DFT results

| compound | symmetry | functional | result |
|---|---|---|---|
| Ru2La2Ge2B | C2/m | r2SCAN | interband ε2 (3 eV) 13; interband ε2 (5 eV) 9.1 |
| Nb3SiN | Cmcm | r2SCAN | interband ε2 (3 eV) 16; interband ε2 (5 eV) 8.9 |
| AlAu3Cu | C2/m | r2SCAN | interband ε2 (3 eV) 9.3; interband ε2 (5 eV) 5.2 |
| InZnAu4Sc2 | R-3m | r2SCAN | interband ε2 (0.5 eV) 80; interband ε2 (0.75 eV) 43; interband ε2 (1 eV) 34; interband ε2 (1.25 eV) 24; interband ε2 (1.5 eV) 15; interband ε2 (2 eV) 9.8 |
| Zn3La2Ca2 | R-3m | r2SCAN | interband ε2 (3 eV) 6.2; interband ε2 (5 eV) 4.1 |
| Ga2AgPd2Sc | P-3m1 | r2SCAN | interband ε2 (0.5 eV) 97; interband ε2 (0.75 eV) 44; interband ε2 (1 eV) 27; interband ε2 (1.25 eV) 17; interband ε2 (1.5 eV) 15; interband ε2 (2 eV) 9.7 |
| NbPtZn | Immm | r2SCAN | interband ε2 (0.5 eV) 42; interband ε2 (0.75 eV) 33; interband ε2 (1 eV) 34; interband ε2 (1.25 eV) 43; interband ε2 (1.5 eV) 43; interband ε2 (2 eV) 34 |
| InLaCa2N | P4/mmm | r²SCAN+rVV10 | interband ε2 (3 eV) 13; interband ε2 (5 eV) 7.4 |
| Zn3Ni4Nb2 | P-3m1 | r2SCAN | interband ε2 (0.5 eV) 54; interband ε2 (0.75 eV) 29; interband ε2 (1 eV) 27; interband ε2 (1.25 eV) 24; interband ε2 (1.5 eV) 24; interband ε2 (2 eV) 25 |
| Hf2AgZn | P4mm | r2SCAN | interband ε2 (3 eV) 18; interband ε2 (5 eV) 7.5 |
| CuIrTi | Cmcm | r2SCAN | interband ε2 (0.5 eV) 103; interband ε2 (0.75 eV) 51; interband ε2 (1 eV) 32; interband ε2 (1.25 eV) 24; interband ε2 (1.5 eV) 22; interband ε2 (2 eV) 22 |
| HfTa2Nb2 | R-3m | r2SCAN | interband ε2 (0.5 eV) 165; interband ε2 (0.75 eV) 69; interband ε2 (1 eV) 38; interband ε2 (1.25 eV) 23; interband ε2 (1.5 eV) 15; interband ε2 (2 eV) 9.0 |
| Ni7Ti3P4 | C2/m | r2SCAN | interband ε2 (0.5 eV) 53; interband ε2 (0.75 eV) 40; interband ε2 (1 eV) 37; interband ε2 (1.25 eV) 28; interband ε2 (1.5 eV) 25; interband ε2 (2 eV) 23 |
| Y2ScAu6 | C2/m | r2SCAN | interband ε2 (3 eV) 10; interband ε2 (5 eV) 8.7 |
| VMoB2 | Pmc21 | r2SCAN | interband ε2 (3 eV) 15; interband ε2 (5 eV) 13 |
| LiCaGa4 | P-6m2 | r2SCAN | interband ε2 (3 eV) 25; interband ε2 (5 eV) 6.0 |